Relaxed structures from a DFT study of H2O adsorbed on Rh(211) precovered with 1.7 (MeCp) per nm²

They can include metastable forms and reference structures, such as a clean host or a free molecule. Learned potentials proposed many of the starting structures, and made any amorphous part.

A slab (C18H23ORh120), relaxed in rev-vdW-DF2 with the first 60 atoms held:
162
Lattice="13.4753 0 0 -2.6951 13.2031 0 0 0 25" pbc="T T F"
Rh 6.738 0 6
Rh -0.27 1.32 6
Rh 6.199 2.641 6
Rh -0.808 3.961 6
Rh 5.66 5.281 6
Rh -1.347 6.601 6
Rh 5.121 7.922 6
Rh -1.887 9.242 6
Rh 4.582 10.562 6
Rh -2.426 11.883 6
Rh 2.156 0.44 6.778
Rh 8.624 1.76 6.778
Rh 1.617 3.081 6.778
Rh 8.085 4.401 6.778
Rh 1.078 5.721 6.778
Rh 7.546 7.042 6.778
Rh 0.539 8.362 6.778
Rh 7.007 9.682 6.778
Rh 0 11.002 6.778
Rh 6.468 12.323 6.778
Rh 11.05 0.88 7.556
Rh 4.043 2.2 7.556
Rh 10.511 3.521 7.556
Rh 3.504 4.841 7.556
Rh 9.972 6.161 7.556
Rh 2.965 7.482 7.556
Rh 9.433 8.802 7.556
Rh 2.426 10.122 7.556
Rh 8.894 11.443 7.556
Rh 1.887 12.763 7.556
Rh 0 0 8.334
Rh 6.468 1.32 8.334
Rh -0.539 2.641 8.334
Rh 5.929 3.961 8.334
Rh -1.078 5.281 8.334
Rh 5.39 6.601 8.334
Rh -1.617 7.922 8.334
Rh 4.851 9.242 8.334
Rh -2.156 10.562 8.334
Rh 4.312 11.883 8.334
Rh 8.894 0.44 9.112
Rh 1.887 1.76 9.112
Rh 8.355 3.081 9.112
Rh 1.347 4.401 9.112
Rh 7.816 5.721 9.112
Rh 0.808 7.042 9.112
Rh 7.277 8.362 9.112
Rh 0.27 9.682 9.112
Rh 6.738 11.002 9.112
Rh -0.269 12.323 9.112
Rh 4.312 0.88 9.89
Rh 10.78 2.2 9.89
Rh 3.773 3.521 9.89
Rh 10.241 4.841 9.89
Rh 3.234 6.161 9.89
Rh 9.702 7.482 9.89
Rh 2.695 8.802 9.89
Rh 9.163 10.122 9.89
Rh 2.156 11.443 9.89
Rh 8.624 12.763 9.89
Rh 5.104 7.91 10.644
Rh 6.727 0.001 10.662
Rh 13.195 1.313 10.662
Rh 6.186 2.635 10.668
Rh 12.648 3.957 10.66
Rh 5.648 5.275 10.653
Rh 12.109 6.598 10.659
Rh 11.568 9.243 10.664
Rh 4.563 10.571 10.654
Rh 11.034 11.88 10.662
Rh 2.141 0.423 11.417
Rh 8.612 1.751 11.427
Rh 1.594 3.064 11.396
Rh 8.062 4.398 11.428
Rh 1.059 5.717 11.385
Rh 7.524 7.019 11.418
Rh 0.518 8.369 11.388
Rh 6.974 9.677 11.404
Rh -0.028 11.008 11.423
Rh 6.451 12.343 11.426
Rh 11.05 0.882 12.185
Rh 4.052 2.18 12.199
Rh 10.511 3.528 12.209
Rh 3.504 4.83 12.173
Rh 9.97 6.157 12.188
Rh 2.96 7.497 12.183
Rh 9.438 8.791 12.192
Rh 2.423 10.145 12.206
Rh 8.892 11.457 12.192
Rh 1.883 12.762 12.191
Rh -0.002 0.01 13.04
Rh 6.468 1.309 13.026
Rh 12.933 2.651 13.03
Rh 5.92 3.962 13.034
Rh -1.074 5.289 13.033
Rh 5.378 6.596 13.033
Rh -1.612 7.913 13.032
Rh 4.836 9.242 12.981
Rh 11.314 10.566 13.042
Rh 4.305 11.888 13.026
Rh 1.86 1.789 13.681
Rh 8.33 3.073 13.673
Rh 1.322 4.407 13.691
Rh 0.802 7.037 13.689
Rh 7.239 8.375 13.68
Rh 0.263 9.641 13.676
Rh 6.711 10.963 13.676
Rh 7.746 5.722 13.848
Rh -0.329 12.318 13.834
Rh 8.839 0.415 13.907
Rh 10.785 2.181 14.434
Rh 3.706 3.543 14.408
Rh 3.168 6.135 14.405
Rh 9.105 10.106 14.398
Rh 4.249 0.891 14.47
Rh 10.17 4.836 14.463
Rh 9.631 7.496 14.461
Rh 2.682 8.76 14.455
Rh 2.074 11.416 14.484
Rh 8.577 12.711 14.48
H 4.877 9.502 15.561
C 8.795 1.107 16.04
C 7.873 5.793 16.022
C -0.174 12.372 15.995
C 6.118 12.879 15.994
H 5.238 12.246 16.12
H 7.891 1.7 16.192
O 4.214 9.12 16.197
H -0.263 9.514 16.242
C 3.135 0.487 16.275
H 6.144 4.516 16.33
C 8.96 4.806 16.255
H 5.759 6.236 16.263
C 8.519 7.114 16.267
H 4.527 8.201 16.321
C 0.872 11.361 16.308
H -1.213 12.175 16.284
C 7.489 12.436 16.321
C 10.156 1.589 16.352
C 11.001 0.397 16.541
C 4.527 0.296 16.57
H 2.547 1.358 16.57
H 8.721 3.792 16.571
C 6.512 5.513 16.618
C 10.188 5.489 16.552
C 9.913 6.925 16.556
H 7.935 7.983 16.578
C 2.101 12.061 16.578
H 7.696 11.453 16.752
H 12.97 1.198 16.917
H 1.371 9.348 16.945
C 0.501 10.016 16.864
H 5.179 1.029 17.048
H 10.319 2.47 16.983
H 11.069 5.05 17.022
H 10.572 7.659 17.023
H 2.964 11.613 17.075
C 12.289 0.428 17.309
H 10.108 12.66 17.26
H 6.559 5.566 17.723
H 0.07 10.145 17.875
H 12.093 0.658 18.373

A slab (C18H23ORh120), relaxed in rev-vdW-DF2 with the first 60 atoms held:
162
Lattice="13.4753 0 0 -2.6951 13.2031 0 0 0 25" pbc="T T F"
Rh 6.738 0 6
Rh -0.27 1.32 6
Rh 6.199 2.641 6
Rh -0.808 3.961 6
Rh 5.66 5.281 6
Rh -1.347 6.601 6
Rh 5.121 7.922 6
Rh -1.887 9.242 6
Rh 4.582 10.562 6
Rh -2.426 11.883 6
Rh 2.156 0.44 6.778
Rh 8.624 1.76 6.778
Rh 1.617 3.081 6.778
Rh 8.085 4.401 6.778
Rh 1.078 5.721 6.778
Rh 7.546 7.042 6.778
Rh 0.539 8.362 6.778
Rh 7.007 9.682 6.778
Rh 0 11.002 6.778
Rh 6.468 12.323 6.778
Rh 11.05 0.88 7.556
Rh 4.043 2.2 7.556
Rh 10.511 3.521 7.556
Rh 3.504 4.841 7.556
Rh 9.972 6.161 7.556
Rh 2.965 7.482 7.556
Rh 9.433 8.802 7.556
Rh 2.426 10.122 7.556
Rh 8.894 11.443 7.556
Rh 1.887 12.763 7.556
Rh 0 0 8.334
Rh 6.468 1.32 8.334
Rh -0.539 2.641 8.334
Rh 5.929 3.961 8.334
Rh -1.078 5.281 8.334
Rh 5.39 6.601 8.334
Rh -1.617 7.922 8.334
Rh 4.851 9.242 8.334
Rh -2.156 10.562 8.334
Rh 4.312 11.883 8.334
Rh 8.894 0.44 9.112
Rh 1.887 1.76 9.112
Rh 8.355 3.081 9.112
Rh 1.347 4.401 9.112
Rh 7.816 5.721 9.112
Rh 0.808 7.042 9.112
Rh 7.277 8.362 9.112
Rh 0.27 9.682 9.112
Rh 6.738 11.002 9.112
Rh -0.269 12.323 9.112
Rh 4.312 0.88 9.89
Rh 10.78 2.2 9.89
Rh 3.773 3.521 9.89
Rh 10.241 4.841 9.89
Rh 3.234 6.161 9.89
Rh 9.702 7.482 9.89
Rh 2.695 8.802 9.89
Rh 9.163 10.122 9.89
Rh 2.156 11.443 9.89
Rh 8.624 12.763 9.89
Rh 11.025 11.886 10.646
Rh 13.191 1.319 10.655
Rh 6.185 2.638 10.664
Rh 12.648 3.961 10.667
Rh 5.647 5.278 10.663
Rh 12.115 6.596 10.66
Rh 5.107 7.918 10.663
Rh 11.57 9.229 10.652
Rh 4.565 10.561 10.662
Rh 4.029 13.201 10.653
Rh 2.133 0.435 11.389
Rh 8.599 1.747 11.434
Rh 1.59 3.087 11.396
Rh 8.063 4.4 11.427
Rh 1.06 5.73 11.413
Rh 7.535 7.023 11.414
Rh 0.526 8.347 11.411
Rh 6.991 9.677 11.393
Rh -0.03 10.986 11.399
Rh 6.44 12.337 11.431
Rh 11.043 0.88 12.181
Rh 4.038 2.212 12.179
Rh 10.509 3.525 12.209
Rh 3.505 4.868 12.204
Rh 9.973 6.157 12.188
Rh 2.966 7.48 12.197
Rh 9.441 8.795 12.203
Rh 2.435 10.102 12.198
Rh 8.89 11.454 12.199
Rh 1.886 12.754 12.173
Rh -0.003 0.01 13.043
Rh 6.451 1.312 13.032
Rh 12.931 2.634 13.029
Rh 5.918 3.973 13.038
Rh -1.079 5.286 13.029
Rh 5.387 6.608 13.033
Rh -1.609 7.926 13.034
Rh 4.848 9.233 13.032
Rh -2.159 10.576 12.97
Rh 4.299 11.877 13.025
Rh 1.868 1.745 13.693
Rh 8.325 3.074 13.671
Rh 1.331 4.364 13.674
Rh 7.257 8.382 13.678
Rh 0.243 9.715 13.682
Rh 6.724 10.959 13.669
Rh -0.291 12.333 13.697
Rh 0.747 7.038 13.818
Rh 8.832 0.415 13.898
Rh 7.748 5.723 13.852
Rh 4.25 0.868 14.413
Rh 10.776 2.182 14.433
Rh 3.723 3.475 14.414
Rh 9.14 10.117 14.443
Rh 2.085 11.467 14.411
Rh 10.174 4.829 14.464
Rh 3.138 6.119 14.507
Rh 9.649 7.482 14.456
Rh 2.624 8.807 14.476
Rh 8.573 12.725 14.471
H 11.357 9.641 15.693
H 11.187 11.162 15.753
C 8.779 1.088 16.033
C 7.903 5.809 16.026
C 0.824 7.098 15.968
C 6.122 12.861 15.985
O 10.781 10.333 16.101
H 5.252 12.213 16.101
H 7.867 1.667 16.189
H 0.692 4.239 16.195
H -0.223 6.917 16.244
C 10.135 1.587 16.347
H 6.107 4.611 16.29
C 8.972 4.806 16.259
C 1.849 6.073 16.298
H 5.838 6.364 16.276
C 8.565 7.12 16.27
C 1.453 8.41 16.255
C 7.498 12.437 16.315
C 10.994 0.408 16.541
H 0.875 9.29 16.541
H 8.717 3.794 16.574
C 10.211 5.47 16.552
C 6.53 5.577 16.608
C 3.075 6.754 16.605
C 9.956 6.912 16.555
H 7.992 7.996 16.584
C 2.834 8.197 16.583
H 7.723 11.455 16.739
C 1.449 4.728 16.837
H 12.981 1.184 16.891
H 2.308 4.047 16.928
H 10.283 2.469 16.981
H 11.081 5.016 17.032
H 10.612 7.633 17.047
H 3.905 6.299 17.146
H 3.489 8.919 17.072
C 12.274 0.459 17.321
H 10.07 12.679 17.352
H 6.581 5.593 17.715
H 0.999 4.855 17.84
H 12.068 0.765 18.363

A slab (C18H23ORh120), relaxed in rev-vdW-DF2 with the first 60 atoms held:
162
Lattice="13.4753 0 0 -2.6951 13.2031 0 0 0 25" pbc="T T F"
Rh 6.738 0 6
Rh -0.27 1.32 6
Rh 6.199 2.641 6
Rh -0.808 3.961 6
Rh 5.66 5.281 6
Rh -1.347 6.601 6
Rh 5.121 7.922 6
Rh -1.887 9.242 6
Rh 4.582 10.562 6
Rh -2.426 11.883 6
Rh 2.156 0.44 6.778
Rh 8.624 1.76 6.778
Rh 1.617 3.081 6.778
Rh 8.085 4.401 6.778
Rh 1.078 5.721 6.778
Rh 7.546 7.042 6.778
Rh 0.539 8.362 6.778
Rh 7.007 9.682 6.778
Rh 0 11.002 6.778
Rh 6.468 12.323 6.778
Rh 11.05 0.88 7.556
Rh 4.043 2.2 7.556
Rh 10.511 3.521 7.556
Rh 3.504 4.841 7.556
Rh 9.972 6.161 7.556
Rh 2.965 7.482 7.556
Rh 9.433 8.802 7.556
Rh 2.426 10.122 7.556
Rh 8.894 11.443 7.556
Rh 1.887 12.763 7.556
Rh 0 0 8.334
Rh 6.468 1.32 8.334
Rh -0.539 2.641 8.334
Rh 5.929 3.961 8.334
Rh -1.078 5.281 8.334
Rh 5.39 6.601 8.334
Rh -1.617 7.922 8.334
Rh 4.851 9.242 8.334
Rh -2.156 10.562 8.334
Rh 4.312 11.883 8.334
Rh 8.894 0.44 9.112
Rh 1.887 1.76 9.112
Rh 8.355 3.081 9.112
Rh 1.347 4.401 9.112
Rh 7.816 5.721 9.112
Rh 0.808 7.042 9.112
Rh 7.277 8.362 9.112
Rh 0.27 9.682 9.112
Rh 6.738 11.002 9.112
Rh -0.269 12.323 9.112
Rh 4.312 0.88 9.89
Rh 10.78 2.2 9.89
Rh 3.773 3.521 9.89
Rh 10.241 4.841 9.89
Rh 3.234 6.161 9.89
Rh 9.702 7.482 9.89
Rh 2.695 8.802 9.89
Rh 9.163 10.122 9.89
Rh 2.156 11.443 9.89
Rh 8.624 12.763 9.89
Rh 12.65 3.95 10.645
Rh 13.194 1.314 10.653
Rh 6.18 2.637 10.659
Rh 5.639 5.282 10.664
Rh 12.109 6.609 10.654
Rh 5.105 7.919 10.661
Rh 11.578 9.243 10.662
Rh 4.571 10.555 10.662
Rh 11.037 11.877 10.668
Rh 4.024 13.199 10.66
Rh 2.133 0.437 11.428
Rh 8.605 1.756 11.385
Rh 1.595 3.058 11.418
Rh 8.064 4.408 11.388
Rh 1.045 5.716 11.404
Rh 7.518 7.047 11.423
Rh 0.522 8.382 11.426
Rh 6.992 9.665 11.417
Rh -0.012 10.993 11.428
Rh 6.445 12.306 11.396
Rh 11.05 0.87 12.173
Rh 4.041 2.196 12.188
Rh 10.505 3.536 12.183
Rh 3.509 4.83 12.192
Rh 9.969 6.184 12.206
Rh 2.963 7.497 12.192
Rh 9.43 8.801 12.191
Rh 2.426 10.124 12.185
Rh 8.903 11.422 12.199
Rh 1.887 12.77 12.209
Rh 13.466 0.001 13.034
Rh 6.472 1.328 13.033
Rh 12.924 2.635 13.033
Rh 5.934 3.952 13.032
Rh 12.382 5.281 12.981
Rh 5.385 6.605 13.042
Rh 11.851 7.927 13.026
Rh 4.849 9.252 13.04
Rh 11.318 10.551 13.027
Rh 4.308 11.893 13.03
Rh 8.868 0.446 13.691
Rh 8.348 3.076 13.689
Rh 1.31 4.414 13.68
Rh 7.808 5.68 13.676
Rh 0.782 7.002 13.676
Rh 6.711 11.031 13.681
Rh -0.294 12.315 13.673
Rh 1.816 1.761 13.847
Rh 7.217 8.356 13.832
Rh 0.215 9.656 13.907
Rh 10.714 2.174 14.405
Rh 3.176 6.145 14.398
Rh 2.16 11.423 14.434
Rh 8.557 12.785 14.408
Rh 4.24 0.875 14.463
Rh 3.702 3.535 14.461
Rh 10.227 4.799 14.455
Rh 9.62 7.455 14.484
Rh 2.649 8.751 14.48
Rh 9.098 10.133 14.471
H -1.052 5.541 15.56
C 1.942 1.832 16.022
C 7.368 8.406 15.992
C 0.192 8.913 15.995
C 0.169 10.344 16.04
H -0.685 8.278 16.12
O 11.76 5.162 16.196
H 7.283 5.551 16.243
H -0.736 10.934 16.193
H 0.214 0.555 16.33
C 3.03 0.845 16.255
H -0.171 2.276 16.262
C 2.589 3.153 16.267
H 12.071 4.241 16.317
C 8.417 7.399 16.306
H 6.329 8.205 16.28
C 1.565 8.474 16.322
C 7.977 9.727 16.273
C 1.529 10.83 16.351
C 2.378 9.642 16.541
C 4.258 1.527 16.552
C 0.581 1.552 16.617
C 3.983 2.964 16.556
H 2.005 4.022 16.577
C 9.643 8.103 16.578
C 9.369 9.54 16.571
H 7.385 10.596 16.565
H 0.094 13.033 16.57
H 1.776 7.493 16.753
H 8.921 5.385 16.938
C 8.05 6.052 16.862
H 4.344 10.45 16.915
H 5.138 1.088 17.023
H 4.641 3.697 17.023
H 1.688 11.712 16.982
H 10.507 7.658 17.077
H 10.017 10.275 17.051
H 4.184 8.709 17.259
C 3.666 9.678 17.308
H 0.629 1.606 17.723
H 7.624 6.179 17.876
H 3.47 9.907 18.372

A slab (C18H23ORh120), relaxed in rev-vdW-DF2 with the first 60 atoms held:
162
Lattice="13.4753 0 0 -2.6951 13.2031 0 0 0 25" pbc="T T F"
Rh 6.738 0 6
Rh -0.27 1.32 6
Rh 6.199 2.641 6
Rh -0.808 3.961 6
Rh 5.66 5.281 6
Rh -1.347 6.601 6
Rh 5.121 7.922 6
Rh -1.887 9.242 6
Rh 4.582 10.562 6
Rh -2.426 11.883 6
Rh 2.156 0.44 6.778
Rh 8.624 1.76 6.778
Rh 1.617 3.081 6.778
Rh 8.085 4.401 6.778
Rh 1.078 5.721 6.778
Rh 7.546 7.042 6.778
Rh 0.539 8.362 6.778
Rh 7.007 9.682 6.778
Rh 0 11.002 6.778
Rh 6.468 12.323 6.778
Rh 11.05 0.88 7.556
Rh 4.043 2.2 7.556
Rh 10.511 3.521 7.556
Rh 3.504 4.841 7.556
Rh 9.972 6.161 7.556
Rh 2.965 7.482 7.556
Rh 9.433 8.802 7.556
Rh 2.426 10.122 7.556
Rh 8.894 11.443 7.556
Rh 1.887 12.763 7.556
Rh 0 0 8.334
Rh 6.468 1.32 8.334
Rh -0.539 2.641 8.334
Rh 5.929 3.961 8.334
Rh -1.078 5.281 8.334
Rh 5.39 6.601 8.334
Rh -1.617 7.922 8.334
Rh 4.851 9.242 8.334
Rh -2.156 10.562 8.334
Rh 4.312 11.883 8.334
Rh 8.894 0.44 9.112
Rh 1.887 1.76 9.112
Rh 8.355 3.081 9.112
Rh 1.347 4.401 9.112
Rh 7.816 5.721 9.112
Rh 0.808 7.042 9.112
Rh 7.277 8.362 9.112
Rh 0.27 9.682 9.112
Rh 6.738 11.002 9.112
Rh -0.269 12.323 9.112
Rh 4.312 0.88 9.89
Rh 10.78 2.2 9.89
Rh 3.773 3.521 9.89
Rh 10.241 4.841 9.89
Rh 3.234 6.161 9.89
Rh 9.702 7.482 9.89
Rh 2.695 8.802 9.89
Rh 9.163 10.122 9.89
Rh 2.156 11.443 9.89
Rh 8.624 12.763 9.89
Rh 13.189 1.312 10.663
Rh 6.182 2.642 10.662
Rh 12.646 3.958 10.656
Rh 5.647 5.28 10.653
Rh 12.112 6.6 10.656
Rh 5.107 7.916 10.659
Rh 11.569 9.243 10.669
Rh 4.567 10.563 10.652
Rh 11.037 11.878 10.663
Rh 4.03 13.199 10.66
Rh 2.144 0.422 11.415
Rh 8.604 1.757 11.393
Rh 1.589 3.062 11.396
Rh 8.055 4.42 11.43
Rh 1.055 5.716 11.39
Rh 7.522 7.03 11.438
Rh 0.512 8.366 11.397
Rh 6.983 9.68 11.431
Rh -0.017 11.008 11.417
Rh 6.46 12.303 11.41
Rh 11.057 0.873 12.191
Rh 4.048 2.18 12.196
Rh 10.505 3.537 12.187
Rh 3.501 4.83 12.17
Rh 9.967 6.166 12.182
Rh 2.961 7.493 12.185
Rh 9.429 8.814 12.217
Rh 2.427 10.135 12.204
Rh 8.898 11.438 12.191
Rh 1.888 12.76 12.187
Rh 6.46 1.313 13.023
Rh 12.925 2.648 13.036
Rh 5.913 3.957 13.028
Rh 12.393 5.293 13.032
Rh 5.372 6.591 13.038
Rh 11.856 7.92 13.033
Rh 4.844 9.254 13.002
Rh -2.15 10.568 13.04
Rh 4.316 11.89 13.029
Rh -2.685 13.2 13.032
Rh 8.858 0.457 13.673
Rh 1.856 1.786 13.681
Rh 8.325 3.045 13.668
Rh 1.312 4.401 13.691
Rh 0.793 7.031 13.695
Rh 7.249 8.358 13.679
Rh 0.269 9.642 13.683
Rh -0.322 12.31 13.846
Rh 7.758 5.699 13.909
Rh 6.668 11.005 13.859
Rh 10.724 2.189 14.392
Rh 3.699 3.541 14.408
Rh 3.155 6.124 14.401
Rh 9.707 7.464 14.437
Rh 4.24 0.886 14.464
Rh 10.196 4.792 14.469
Rh 2.663 8.764 14.454
Rh 9.095 10.126 14.482
Rh 2.11 11.418 14.456
Rh 8.552 12.781 14.455
H 4.92 9.004 15.55
C 7.755 4.946 15.998
C 6.831 11.127 16.015
C -0.121 12.332 16.009
H 6.876 4.311 16.12
C 7.74 6.376 16.052
H 6.841 6.971 16.221
O 4.214 8.789 16.217
C 3.167 0.458 16.29
C 9.128 4.502 16.316
H 4.273 7.811 16.297
C 7.915 10.155 16.293
C 0.96 11.357 16.277
H -1.15 12.101 16.306
C 7.431 12.456 16.271
C 9.102 6.857 16.359
H 5.81 10.929 16.36
C 9.948 5.665 16.536
C 2.174 12.073 16.546
H 9.526 0.12 16.554
C 4.572 0.309 16.57
H 2.567 1.316 16.601
H 7.702 9.143 16.634
H 0.762 10.326 16.577
C 9.129 10.873 16.562
C 8.83 12.313 16.575
H 9.337 3.516 16.738
H 6.48 1.274 16.839
H 13.393 0.161 16.875
H 11.902 6.495 16.918
H 9.268 7.737 16.99
H 10.017 10.457 17.044
H 3.065 11.649 17.013
H 5.076 2.327 17.146
H 11.944 1.135 17.177
H 11.793 4.74 17.171
C 12.372 0.127 17.282
C 5.461 1.303 17.258
C 11.249 5.689 17.282
H 5.532 1.074 18.337
H 11.066 5.858 18.359
H 9.749 13.092 18.359

A slab (C18H21Rh120), relaxed in rev-vdW-DF2 with the first 60 atoms held:
159
Lattice="13.4753 0 0 -2.6951 13.2031 0 0 0 25" pbc="T T F"
Rh 6.738 0 6
Rh -0.27 1.32 6
Rh 6.199 2.641 6
Rh -0.808 3.961 6
Rh 5.66 5.281 6
Rh -1.347 6.601 6
Rh 5.121 7.922 6
Rh -1.887 9.242 6
Rh 4.582 10.562 6
Rh -2.426 11.883 6
Rh 2.156 0.44 6.778
Rh 8.624 1.76 6.778
Rh 1.617 3.081 6.778
Rh 8.085 4.401 6.778
Rh 1.078 5.721 6.778
Rh 7.546 7.042 6.778
Rh 0.539 8.362 6.778
Rh 7.007 9.682 6.778
Rh 0 11.002 6.778
Rh 6.468 12.323 6.778
Rh 11.05 0.88 7.556
Rh 4.043 2.2 7.556
Rh 10.511 3.521 7.556
Rh 3.504 4.841 7.556
Rh 9.972 6.161 7.556
Rh 2.965 7.482 7.556
Rh 9.433 8.802 7.556
Rh 2.426 10.122 7.556
Rh 8.894 11.443 7.556
Rh 1.887 12.763 7.556
Rh 0 0 8.334
Rh 6.468 1.32 8.334
Rh -0.539 2.641 8.334
Rh 5.929 3.961 8.334
Rh -1.078 5.281 8.334
Rh 5.39 6.601 8.334
Rh -1.617 7.922 8.334
Rh 4.851 9.242 8.334
Rh -2.156 10.562 8.334
Rh 4.312 11.883 8.334
Rh 8.894 0.44 9.112
Rh 1.887 1.76 9.112
Rh 8.355 3.081 9.112
Rh 1.347 4.401 9.112
Rh 7.816 5.721 9.112
Rh 0.808 7.042 9.112
Rh 7.277 8.362 9.112
Rh 0.27 9.682 9.112
Rh 6.738 11.002 9.112
Rh -0.269 12.323 9.112
Rh 4.312 0.88 9.89
Rh 10.78 2.2 9.89
Rh 3.773 3.521 9.89
Rh 10.241 4.841 9.89
Rh 3.234 6.161 9.89
Rh 9.702 7.482 9.89
Rh 2.695 8.802 9.89
Rh 9.163 10.122 9.89
Rh 2.156 11.443 9.89
Rh 8.624 12.763 9.89
Rh 13.188 1.312 10.664
Rh 6.181 2.641 10.661
Rh 12.646 3.958 10.657
Rh 5.646 5.281 10.654
Rh 12.112 6.6 10.656
Rh 5.106 7.92 10.664
Rh 11.569 9.243 10.669
Rh 4.57 10.559 10.661
Rh 11.037 11.879 10.664
Rh 4.029 13.198 10.66
Rh 2.142 0.424 11.415
Rh 8.605 1.757 11.392
Rh 1.588 3.063 11.397
Rh 8.055 4.419 11.428
Rh 1.054 5.715 11.389
Rh 7.522 7.029 11.434
Rh 0.51 8.368 11.397
Rh 6.986 9.679 11.424
Rh -0.019 11.011 11.414
Rh 6.459 12.306 11.406
Rh 11.059 0.873 12.195
Rh 4.046 2.182 12.197
Rh 10.504 3.537 12.189
Rh 3.5 4.831 12.174
Rh 9.967 6.165 12.182
Rh 2.958 7.489 12.177
Rh 9.43 8.811 12.217
Rh 2.424 10.142 12.197
Rh 8.899 11.438 12.192
Rh 1.887 12.761 12.188
Rh 6.458 1.314 13.023
Rh 12.926 2.65 13.036
Rh 5.913 3.956 13.027
Rh 12.393 5.291 13.035
Rh 5.372 6.593 13.03
Rh 11.855 7.917 13.03
Rh 4.839 9.251 13.04
Rh -2.153 10.568 13.042
Rh 4.312 11.891 13.028
Rh -2.688 13.201 13.034
Rh 8.857 0.459 13.671
Rh 1.856 1.789 13.682
Rh 8.325 3.044 13.667
Rh 1.321 4.409 13.692
Rh 0.79 7.028 13.694
Rh 7.247 8.353 13.67
Rh 0.257 9.647 13.683
Rh 6.671 11.004 13.818
Rh -0.319 12.309 13.841
Rh 7.758 5.695 13.9
Rh 10.723 2.187 14.396
Rh 3.701 3.544 14.41
Rh 3.171 6.146 14.412
Rh 9.7 7.463 14.436
Rh 2.645 8.752 14.411
Rh 4.24 0.885 14.464
Rh 10.194 4.792 14.47
Rh 9.087 10.122 14.479
Rh 2.11 11.405 14.466
Rh 8.54 12.775 14.465
C 7.747 4.938 15.989
C 7.706 6.368 16.038
C 6.772 11.09 15.971
C -0.139 12.336 16.001
H 6.878 4.289 16.107
H 6.793 6.945 16.193
H 5.734 10.871 16.25
C 3.144 0.464 16.282
C 9.124 4.515 16.316
C 7.847 10.117 16.261
C 0.943 11.363 16.28
H -1.17 12.105 16.293
C 7.363 12.416 16.254
C 9.061 6.869 16.35
H 9.453 0.08 16.529
C 9.925 5.692 16.534
C 4.548 0.319 16.573
H 2.54 1.322 16.585
H 7.625 9.099 16.574
H 0.742 10.336 16.586
C 9.055 10.83 16.567
C 2.152 12.084 16.554
C 8.756 12.271 16.587
H 9.346 3.536 16.747
H 6.45 1.288 16.866
H 11.859 6.563 16.926
H 13.322 0.081 16.972
H 9.211 7.753 16.98
H 3.041 11.669 17.034
H 9.929 10.41 17.07
H 11.881 1.089 17.201
H 5.041 2.338 17.155
H 11.787 4.805 17.173
C 12.282 0.072 17.329
C 5.426 1.315 17.271
C 11.222 5.742 17.285
H 5.483 1.087 18.352
H 11.032 5.904 18.362
H 9.603 13.041 18.409
